{"formula": "bare β-Mo2N-type tetragonal W2N(001)", "case": "ordered monolayer of the amine C6H7N (R-NH2 → RNH2*, R = phenyl), 3.64 molecules per nm², 2 per cell", "xc": "rev-vdW-DF2", "remark": "this kind of calculation missed its lab check; a ring has leant over, and binds through its carbons", "monolayer thickness (top atom of the uncoated surface to top atom of the molecules, excluding H) [angstrom]": 3.7}
{"formula": "H/Si(111) (1 ML, on-top sites)", "case": "ordered monolayer of the alkene C13H27N (Si-H* + R-CH=CH2 → Si-CH2CH2R*, R = 11-aminoundecyl), 3.13 molecules per nm², 2 per cell", "xc": "rev-vdW-DF2", "remark": "this kind of calculation missed its lab check", "monolayer thickness (top atom of the uncoated surface to top atom of the molecules, excluding H) [angstrom]": 10.9}
{"formula": "hydroxylated α-Al2O3(1-102) surface, 4.1 terminal OH groups and 4.1 bridging OH groups per nm²", "case": "ordered monolayer of the aminosilane C10H17NSi (O-H* + R-SiMe2(NMe2) → O-SiMe2R* + HNMe2, R = phenyl), 2.74 molecules per nm², 2 per cell", "xc": "rev-vdW-DF2", "remark": "this kind of calculation missed its lab check", "monolayer thickness (top atom of the uncoated surface to top atom of the molecules, excluding H) [angstrom]": 5.0}
{"formula": "clean silver (111) surface", "case": "ordered monolayer of the phosphonic acid C11H25O4P (R-PO(OH)2 → RPO3H* + ½ H2, R = 11-hydroxyundecyl), 3.97 molecules per nm², 2 per cell", "xc": "rev-vdW-DF2", "remark": "this kind of calculation missed its lab check", "monolayer thickness (top atom of the uncoated surface to top atom of the molecules, excluding H) [angstrom]": 13.6}
{"formula": "bare rutile TiO2(110)", "case": "ordered monolayer of the carboxylic acid C19H38O2 (R-COOH → RCOO* + H*, R = octadecyl, H* on a surface anion), 3.49 molecules per nm², 2 per cell", "xc": "rev-vdW-DF2", "remark": "this kind of calculation missed its lab check; sensitive to the slab's thickness", "monolayer thickness (top atom of the uncoated surface to top atom of the molecules, excluding H) [angstrom]": 15.8}
{"formula": "bare rutile GeO2(110)", "case": "ordered monolayer of the sulfonic acid C8H18O3S (R-SO3H → RSO3* + H*, R = octyl, H* on a surface anion), 3.74 molecules per nm², 2 per cell", "xc": "rev-vdW-DF2", "remark": "this kind of calculation missed its lab check; sensitive to the slab's thickness", "monolayer thickness (top atom of the uncoated surface to top atom of the molecules, excluding H) [angstrom]": 9.2}
{"formula": "bare Au(111)", "case": "ordered monolayer of the phosphonic acid C12H24F3O3P (R-PO(OH)2 → RPO3H* + ½ H2, R = 12,12,12-trifluorododecyl), 3.43 molecules per nm², 1 per cell", "xc": "rev-vdW-DF2", "remark": "this kind of calculation missed its lab check; without the herringbone reconstruction", "monolayer thickness (top atom of the uncoated surface to top atom of the molecules, excluding H) [angstrom]": 14.1}
{"formula": "clean rhenium (0001) surface", "case": "ordered monolayer of the amine C12H27N (R-NH2 → RNH2*, R = dodecyl), 5.08 molecules per nm², 1 per cell", "xc": "rev-vdW-DF2", "remark": "this kind of calculation missed its lab check", "monolayer thickness (top atom of the uncoated surface to top atom of the molecules, excluding H) [angstrom]": 15.7}
{"formula": "clean (110) facet of RuAl", "case": "ordered monolayer of the thiol C11H25NS (R-SH → RS* + ½ H2, R = 11-aminoundecyl), 5.32 molecules per nm², 2 per cell", "xc": "rev-vdW-DF2", "remark": "this kind of calculation missed its lab check; r2SCAN+rVV10's magnetism here may be an artefact", "monolayer thickness (top atom of the uncoated surface to top atom of the molecules, excluding H) [angstrom]": 15.5}
{"formula": "clean (10-10) facet of AlN", "case": "ordered monolayer of the thiol C11H24S (R-SH → RS* + H*, R = undecyl, H* on a surface anion), 4.32 molecules per nm², 2 per cell", "xc": "rev-vdW-DF2", "remark": "this kind of calculation missed its lab check", "monolayer thickness (top atom of the uncoated surface to top atom of the molecules, excluding H) [angstrom]": 12.6}
{"formula": "clean (10-10) facet of GaN", "case": "ordered monolayer of the carboxylic acid C13H23F3O2 (R-COOH → RCOO* + H*, R = 12,12,12-trifluorododecyl, H* on a surface anion), 2.43 molecules per nm², 2 per cell", "xc": "rev-vdW-DF2", "remark": "this kind of calculation missed its lab check", "monolayer thickness (top atom of the uncoated surface to top atom of the molecules, excluding H) [angstrom]": 9.9}
{"formula": "clean iridium (111) surface", "case": "ordered monolayer of the carboxylic acid C8H8O2 (R-COOH → RCOO* + ½ H2, R = benzyl), 4.49 molecules per nm², 2 per cell", "xc": "rev-vdW-DF2", "remark": "this kind of calculation missed its lab check", "monolayer thickness (top atom of the uncoated surface to top atom of the molecules, excluding H) [angstrom]": 7.0}
{"formula": "bare Ru(0001)", "case": "ordered monolayer of the thiol C6HF5S (R-SH → RS* + ½ H2, R = pentafluorophenyl), 3.97 molecules per nm², 2 per cell", "xc": "rev-vdW-DF2", "remark": "this kind of calculation missed its lab check", "monolayer thickness (top atom of the uncoated surface to top atom of the molecules, excluding H) [angstrom]": 7.7}
{"formula": "clean monoclinic ZrO2(-111)", "case": "ordered monolayer of the phosphonic acid C12H24F3O3P (R-PO(OH)2 → RPO3H* + H*, R = 12,12,12-trifluorododecyl, H* on a surface anion), 2.25 molecules per nm², 1 per cell", "xc": "rev-vdW-DF2", "remark": "this kind of calculation missed its lab check; protons moved, so the layer isn't quite the equation's product", "monolayer thickness (top atom of the uncoated surface to top atom of the molecules, excluding H) [angstrom]": 10.4}
{"formula": "bare W(110)", "case": "ordered monolayer of the phosphonic acid C7H9O3P (R-PO(OH)2 → RPO3H* + ½ H2, R = benzyl), 3.54 molecules per nm², 1 per cell", "xc": "rev-vdW-DF2", "remark": "this kind of calculation missed its lab check", "monolayer thickness (top atom of the uncoated surface to top atom of the molecules, excluding H) [angstrom]": 7.1}
{"formula": "clean (100) facet of TiC", "case": "ordered monolayer of the carboxylic acid C5H10O2 (R-COOH → RCOO* + ½ H2, R = butyl), 4.29 molecules per nm², 2 per cell", "xc": "rev-vdW-DF2", "remark": "this kind of calculation missed its lab check", "monolayer thickness (top atom of the uncoated surface to top atom of the molecules, excluding H) [angstrom]": 6.3}